Simulation summary

diamond(100)-(2×1), with one H on each dimer atom, etch step (*C)2(*CH)CH + H(g) → (*C)(*CH)CH2 + *C• (H• breaking the C-C back bond), 1.01 nm² cell
functional: transition-state theory on HSE06-D3(BJ)//r2SCAN+rVV10
remark: this method missed its lab check on barriers; semilocal DFT tends to lower or remove radicals' barriers
log10 of the rate of passing over the activation barrier in s⁻¹ per available site, gas reactant at 1 Torr, 25 °C: -24.6
log10 of the rate of passing over the activation barrier in s⁻¹ per available site, gas reactant at 1 Torr, 250 °C: -11.9
log10 of the rate of passing over the activation barrier in s⁻¹ per available site, gas reactant at 1 Torr, 600 °C: -5.2

Si$_{0.5}$Ge$_{0.5}$(100) fully covered by OH–Si–Ge–H dimers, with the adsorbates on alternating sides of the row, etch step (*Ge)2(*GeH)Si(OH) + HCl(g) → (*Ge)(*GeH)SiCl(OH) + *GeH (HCl breaking the Si-Ge back bond), at the silicon atom that originally has one 1.66 Å Si-O bond and 2.38, 2.39 and 2.46 Å Si-Ge bonds, losing the 2.39 Å bond, 1.22 nm² per cell
functional: r2SCAN+rVV10
remark: its k-points omit Γ, so the gap may be too wide; one random arrangement of the alloy
calculated band gap of the thin slab before the reaction step, including surface states: 1.49 eV
calculated HOMO–LUMO gap of the thin slab after the step (including surface states, any gaseous product removed): 1.60 eV

HCOOH(a) → CHOH(a) + O(a) on the Ru(0001) surface with a preadsorbed oxygen density of 5.9 atoms/nm², simulation cell of 1.02 nm² in the surface plane
functional: optB88-vdW//rev-vdW-DF2
remark: not checked against measurements
reaction energy at infinite separation of the adsorbed species: 0.35 eV

CoAl [Pm-3m], under a constant hydrostatic pressure of 4 GPa, in tension along [100], other stresses relaxed, stress and strain counted from the hydrostatic state
functional: r2SCAN meta-GGA
remark: run without spin, though a magnetic state lies lower at the highest stress; past the first instability in r2SCAN
lateral strain ε$_{lat}$ parallel to [010] at 42.5% axial extension: -10.0 %
lateral strain ε$_{lat}$ parallel to [010] at 45% axial extension: -10.3 %
lateral strain ε$_{lat}$ parallel to [010] at 47.5% axial extension: -10.5 %
lateral strain ε$_{lat}$ parallel to [010] at 50% axial extension: -10.8 %
lateral strain ε$_{lat}$ parallel to [010] at 52.5% axial extension: -11.0 %
lateral strain ε$_{lat}$ parallel to [010] at 55% axial extension: -11.2 %

bimolecular gas-phase exchange SiH$_2$F$_2$ + AlH$_3$ → SiH$_3$F + AlH$_2$F
functional: ωB97M-V//ωB97X-D3(BJ)
remark: not checked against measurements
reaction enthalpy ΔH$_r$ (298 K): -36.6 kJ mol⁻¹
Δ$_r$G(100 °C, 1 bar): -40.1 kJ mol⁻¹
Δ$_r$G(200 °C, 1 bar): -41.0 kJ mol⁻¹
Δ$_r$G(300 °C, 1 bar): -41.9 kJ mol⁻¹
Δ$_r$G(400 °C, 1 bar): -42.8 kJ mol⁻¹

reaction Co(CH$_2$CHCH$_2$)(CO)$_3$* + O* → Co(CO)$_3$* + CH$_2$CHCH$_2$O* on the Co(0001) surface
functional: harmonic transition-state theory on optB88-vdW//rev-vdW-DF2
remark: the same calculation in rev-vdW-DF2 missed its lab check on barriers; a ligand is bound by another atom than usual; only an estimate, as no saddle converged
200 °C forward rate constant per site at unit coverages, log10(k/s⁻¹): -3.4
300 °C forward rate constant per site at unit coverages, log10(k/s⁻¹): -0.5
400 °C forward rate constant per site at unit coverages, log10(k/s⁻¹): 1.6
300 °C reverse rate constant per site at unit coverages, log10(k/s⁻¹): 2.1

amorphous In-Ga-Zn oxide (In:Ga:Zn = 2:3:1), Ga atom (with a share of the trapped electrons; neighbours O at 1.85, 1.90 and 1.93 Å; nearest metal Ga at 2.44 Å; 1.69 Å from the defect) at an O vacancy (charge 0; the missing O was bonded to 1 In and 2 Ga; nearest metals Ga at 1.7 Å, Ga at 1.8 Å, In at 2.6 Å, In at 3.2 Å and Zn at 3.5 Å)
functional: HSE06 on r2SCAN geometries
remark: such values missed their lab check; a learned potential made the glass
gallium-71 quadrupolar coupling C_Q: -14.1 MHz
quadrupole asymmetry parameter η: 0.81

gas-phase ligand exchange Pt(CH$_3$)$_2$(cod) + GeH$_4$ → PtH(CH$_3$)(cod) + GeH$_3$CH$_3$, cod: 1,5-cyclooctadiene
functional: ωB97X-D3(BJ)
length of the reacting Pt–C bond in the first reactant: 2.06 Å
Mayer bond order of the first reactant's reacting platinum–carbon bond: 0.93
net charge on the Pt atom in reactant 1 by Hirshfeld partitioning: 0.36 e
bond distance d(Ge–H) (reactant 2, reacting bond): 1.53 Å
Ge–H Mayer bond order in the second reactant (reacting bond): 0.96
net atomic charge of Ge in the second reactant from Hirshfeld analysis: 0.24 e

elemental silicon [Fd$\bar{3}$m], Pb replacing Si at a full screw dislocation, Burgers vector 1/2⟨110⟩, line along ⟨110⟩, core structure: glide set, reconstructed with a double period, one defect per 15.4 Å of line
functional: dielectric-dependent r2SCAN hybrid on r2SCAN geometries
remark: the same calculation in r2SCAN missed its lab check
defect–dislocation interaction energy at defect charge q = 0, with attraction counted as positive: 0.41 eV

V/N co-substituted polar orthorhombic ZrO$_2$, V at 6.25% of the cation sublattice and N at 3.12% of the anion sublattice, stress-free, one SQS (Zr$_{30}$V$_2$O$_{62}$N$_2$), homogeneous switching, polar layers become spacers and spacers become polar
functional: DFT-LDA
remark: not checked against measurements
barrier height for polarization switching: 30.1 meV per formula unit
energy difference between the reversed and initial states at fixed dopant positions: 15.8 meV per formula unit
switched charge density along c divided by two (P$_s$): 50.6 μC/cm²

one zirconium atom on an unsupported 1H-phase MoSe$_2$ monolayer with one selenium vacancy on the upper side, adsorption site on approach from below
functional: r2SCAN+rVV10
remark: this method missed its lab check
z (mid-plane of the sheet = 0): -3.29 Å

bixbyite yttrium sesquioxide, pair made of a germanium atom occupying an yttrium lattice site and a silicon atom occupying an yttrium lattice site, charge -2, C1 symmetry, local vibrational mode: the highest of 3, mainly a stretch of O-Si
functional: r2SCAN meta-GGA
remark: its lab check passed, but had no case like this
Δω$_{harm}$ (²⁸Si→³⁰Si at defect Si): -11.5 cm^-1
change in harmonic vibrational frequency on ¹⁸O labelling of one ¹⁶O lying 1.65 Å from the Si of the defect: -25.2 cm^-1

amorphous oxide of In and Zn in the atomic ratio 1:3, O atom (bonded to 1 In and 3 Zn; to 1 In and 4 Zn without the defect; 3.22 Å from the defect) at an O vacancy with one H 3.9 Å away (charge -1; as H on metal; the missing O was bonded to 1 In and 3 Zn; the metals nearest to the vacant site are Zn at 1.5 Å, Zn at 1.7 Å, Zn at 1.8 Å, Zn at 2.6 Å and Zn at 2.9 Å)
functional: r2SCAN meta-GGA
remark: such values missed their lab check; a learned potential made the glass; metals trap two of the electrons, and in HSE06 such forms are almost never as stable as charge +1
¹⁷O quadrupolar coupling constant C_Q: -3.40 MHz
quadrupole asymmetry parameter η: 0.68

amorphous In-Zn oxide (In:Zn = 1:1), O atom (bonded to 1 In and 3 Zn; 2.67 Å from the defect) at an O vacancy holding two H (charge 0; as two H on metals; the missing O was bonded to 3 In; nearest metals In at 1.9 Å, In at 2.3 Å, In at 2.4 Å, Zn at 3.2 Å and Zn at 3.3 Å)
functional: HSE06 on r2SCAN geometries
remark: such values missed their lab check; a learned potential made the glass; includes a lasting rearrangement of the glass
¹⁷O quadrupolar coupling constant C_Q: 1.21 MHz

RuO4 adsorbed on hydroxylated monoclinic HfO2(001), with 7.6 bridging OH per nm², coverage 0.95 per nm², intact
functional: rev-vdW-DF2//r2SCAN+rVV10
remark: not checked against measurements
adsorption energy E$_{ads}$ (negative = exothermic): -0.51 eV

bilayer of WSiGeN4 (N-Si-N-W-N-Ge-N from the bottom) sliding from AbBcBbA BcCaCcB to AbBcBbA CaAbAaC stacking, stacking sequence read from the bottom up, capital letters denote anions
functional: HSE06-D3(BJ) on r2SCAN+rVV10 geometries
remark: not checked against measurements
change in the electrostatic potential rise from the vacuum below to the vacuum above: -245.8 mV
switchable P_2D (half the absolute change in vertical dipole per area): 1.088 pC/m

α-aluminum(III) oxide, pair made of a nitrogen atom occupying an oxygen lattice site and a zinc atom occupying an aluminum lattice site, charge 0, spin 1, about C1 symmetry, nucleus: O with 4 Al at 1.85 to 2.01 Å, 2.63 Å from the atom with the most spin
functional: DD-PBE0 on HSE06 geometries
isotropic part of the ¹⁷O hyperfine tensor: -4.96 MHz
anisotropic part b of the ¹⁷O hyperfine interaction (A∥ = a$_{iso}$ + 2b): -3.79 MHz
¹⁷O quadrupole coupling constant: 2.08 MHz
Voronoi spin population of the atom: 0.038 electrons

gaseous SnClI, name: chloroiodotin
functional: binary-encounter-Bethe (BEB) theory on G0W0 levels//ωB97X-D3(BJ)
remark: not checked against measurements
peak position of the electron-impact ionization cross section: 54 eV

second intermediate in the aqueous cleavage of the Si-Sb bond of SiF3-SbH2 (a cluster model of antimony-doped silicon) by water, 3 further explicit waters, in pure water, associative path; at this point: with the bond broken and a new group on the center
functional: ωB97M-V/SMD//B3LYP-D4
charge of the central Si in Knizia's intrinsic atomic orbital scheme: 2.12 e
IAO charge q(Sb) of the leaving atom: -0.46 e
WBI of the newly formed Si–O bond: 0.84

Zr(cyclo[C(CH2)CHCHCHCH])(MeCp) adsorbed on Si-terminated ZrSi2(021) (axes c < a < b)
functional: RPBE//rev-vdW-DF2
remark: the same calculation in rev-vdW-DF2 missed its lab check
reaction energy of formation from solid zirconium, gaseous CH$_4$ and gaseous H$_2$: 12.51 eV

reaction Ir(MeCp)(cod)* → Ir(cod)* + (MeCp)* on Ir(111) precovered with 1.2 (MeCp) per nm², 1.61 nm² cell, cod: 1,5-cyclooctadiene
functional: harmonic transition-state theory on rev-vdW-DF2
remark: this method missed its lab check on clean surfaces' barriers; the path may rise further; any barrier to entering the layer is left out; only an estimate, as no saddle converged; may be too fast, as any rise to the separated fragments isn't counted
log10 γ (reaction probability per gas-phase collision with the surface, no blocking by the layer, 300 °C): -5.9

SrTiO$_3$–SrZrO$_3$ perovskite superlattice with (001) orientation, 2 and 2 cation planes in turn, stress-free, space group Pmc21
functional: r2SCAN+rVV10
remark: not checked against measurements
maximum displacement d$_{max}$ of O from its ideal site: 0.57 Å

diamond-cubic Ge [Fd-3m], Cr on Ge's site, neutral, 2 unpaired electrons, 1e20 defects/cm³
functional: r2SCAN + T-matrix and Boltzmann transport
remark: this method missed its lab check; leaves out scattering by the defect's spin or reorientation
mean phonon-defect scattering rate at 0.5 THz (force-constant perturbation only): 0.066 ns⁻¹
mean phonon-defect scattering rate at 1 THz (force-constant perturbation only): 1.2 ns⁻¹
mean phonon-defect scattering rate at 1.5 THz (force-constant perturbation only): 11 ns⁻¹
mean phonon-defect scattering rate at 2 THz (force-constant perturbation only): 99 ns⁻¹
mean phonon-defect scattering rate at 3 THz (force-constant perturbation only): 61 ns⁻¹
mean phonon-defect scattering rate at 4 THz (force-constant perturbation only): 12 ns⁻¹

wurtzite aluminium nitride [P6$_3$mc], palladium atom occupying an aluminum lattice site, spin-polarized, total moment 2 μB at charge state +1 and 3 μB at charge state 0
functional: r2SCAN meta-GGA
total mass-weighted distortion ΔQ (+1/0): 1.83 amu^½ Å
maximum ionic displacement between the +1 and 0 charge states: 0.21 Å

Re diffusion along the Σ3 (112)[1-10] symmetric tilt grain boundary in bcc W
functional: r2SCAN meta-GGA
remark: this method missed its lab check
energy barrier for migration along [1$\bar{1}$0] of the pair formed by Re on a W site and a W vacancy: 1.90 eV
energy barrier for migration along [11$\bar{1}$] of the pair formed by Re on a W site and a W vacancy: 1.71 eV

MgZn3Se4 [P-43m], interstitial Ni, an ordered alloy
functional: r2SCAN with HSE06 band edges
remark: a lower state may be missing
q$_{max}$ (stable charge states): 2 e
lowest stable charge state: 0.00 e

AlSc [Pm$\bar{3}$m], vacancy-mediated chromium diffusion, replacing aluminum, with an aluminum-site vacancy as its partner
functional: PBEsol on r2SCAN geometries
m_Cr at the TS: 1.94 Bohr magnetons

wet-etch step in which HF in water breaks the In-N bond of the InN cluster model In(OH)F(H$_2$O)-NHIn(OH)$_2$(H$_2$O), 3 additional explicit water molecules, 1 M etchant, pathway in which the metal first binds the incoming group
functional: r2SCAN-D4/SMD//B3LYP-D4
remark: this method missed its lab check; the metal has fewer neighbors than in many solids, so may react far more easily than its film; the metal may hold too few waters; ωB97M-V's barriers on metals are below measured ones; forms with a further bridge, which can be much lower, were left out
overall free-energy barrier ΔG‡ (25 °C, largest climb from the reactants or any earlier minimum): 62.5 kJ mol⁻¹
log10(k$_{Eyring}$/s⁻¹) per bond at 25 °C with 1 mol/L etchant: 1.8

gaseous SnH(vinyl), name: hydrido(vinyl)tin
functional: binary-encounter-Bethe (BEB) theory on G0W0 levels//ωB97X-D3(BJ)
remark: not checked against measurements
10 eV total electron ionisation (EI) cross-section: 0.439 Å²
12 eV total electron ionisation (EI) cross-section: 1.47 Å²
15 eV total electron ionisation (EI) cross-section: 3.06 Å²
20 eV total electron ionisation (EI) cross-section: 5.58 Å²
30 eV total electron ionisation (EI) cross-section: 8.64 Å²
50 eV total electron ionisation (EI) cross-section: 10.5 Å²

Al$_3$Ni$_2$ [P$\bar{3}$m1], vacancy-mediated tin diffusion, replacing aluminum, with an aluminum-site vacancy as its partner
functional: optB86b-vdW on r2SCAN geometries
remark: the same calculation in r2SCAN missed its lab check; an upper bound
activation energy for diffusion with a frozen-in vacancy concentration: 0.52 eV

bimolecular gas-phase exchange CoCl$_2$ + Si$_2$H$_6$ → CoHCl + SiH$_3$SiH$_2$Cl
functional: ωB97M-V//ωB97X-D3(BJ)
remark: not checked against measurements
reaction enthalpy ΔH$_r$ (298 K): 70.2 kJ mol⁻¹
Δ$_r$G(100 °C, 1 bar): 62.1 kJ mol⁻¹
Δ$_r$G(200 °C, 1 bar): 59.4 kJ mol⁻¹
Δ$_r$G(300 °C, 1 bar): 56.6 kJ mol⁻¹
Δ$_r$G(400 °C, 1 bar): 53.7 kJ mol⁻¹

gaseous GaCl2I, name: dichloroiodogallium
functional: binary-encounter-Bethe (BEB) theory on G0W0 levels//ωB97X-D3(BJ)
remark: this method missed its lab check
maximum total electron-impact ionization cross section: 14.3 Å²